DFT (PBEsol) run on ScAsTe, slab cut parallel to the (010) plane, about 8 Å thick, orientation given in the ordered crystal's axes, with bismuth in place of the outermost arsenic finished: E_vac − E_F = 4.2 eV
DFT (PBEsol) run on tetragonal Hf2Ni2Ga (P4/mbm, tetragonal), (101) facet, 11.8-Å-thick slab finished: E_vac − E_F = 3.7 eV
rev-vdW-DF2 run on tetragonal Ba2Ca2SbBiS (I4mm, tetragonal), (100) facet, 13.0-Å-thick slab finished: E_vac − E_F = 3.0 eV
rev-vdW-DF2 run on tetragonal HfTaSi (P4/nmm, tetragonal), (100) facet, 9.5-Å-thick slab finished: E_vac − E_F = 4.4 eV
DFT (PBEsol) run on hexagonal Hf3PtAl3Ge2 (P-62m, hexagonal), (10-10) facet, 11.7-Å-thick slab finished: E_vac − E_F = 3.8 eV
rVV10 run on InGaSTe (P-3m1), sheet, 3 layers (remark: doubtful) finished: E_vac − E_F = 5.4 eV
HSE06 hybrid DFT run on monoclinic Mo5Ag (P2/m, monoclinic), (100) facet, 5.3-Å-thick slab finished: E_vac − E_F = 4.1 eV
HSE12s run on hexagonal Ti4AlSnC2 (P-6m2, hexagonal), (11-20) facet, 7.7-Å-thick slab finished: E_vac − E_F = 3.5 eV
r2SCAN meta-GGA run on Sc3AsS2 (P-3m1), (10-10) surface, 12.9 Å film finished: E_vac − E_F = 3.6 eV
v2-sregTM run on hexagonal HfAuAl (P-62m, hexagonal), (10-10) facet, 17.5-Å-thick slab finished: E_vac − E_F = 4.0 eV
DFT (PBEsol) run on tetragonal Pt4Ni3Ga (I4/mmm, tetragonal), (100) facet, 5.8-Å-thick slab finished: E_vac − E_F = 5.3 eV
r2SCAN meta-GGA run on trigonal Cu2HfP2 (P-3m1, trigonal), (11-20) facet, 9.4-Å-thick slab (remark: doubtful) finished: E_vac − E_F = 4.4 eV
r2SCAN meta-GGA run on MnFeAl2, (110) film, about 8 Å thick, with V for the outermost Al (remark: doubtful) finished: E_vac − E_F = 4.7 eV
PBEsol+D3(BJ) run on tetragonal BaMgAg (I4/mmm, tetragonal), (100) facet, 7.1-Å-thick slab finished: E_vac − E_F = 2.8 eV
DFT (PBEsol) run on hexagonal La2Rh3Ge (P6_3/mmc, hexagonal), (10-10) facet, 4.9-Å-thick slab finished: E_vac − E_F = 2.9 eV
r2SCAN meta-GGA run on trigonal U2AsN2 (P-3m1, trigonal), (11-20) facet, 3.8-Å-thick slab finished: E_vac − E_F = 3.4 eV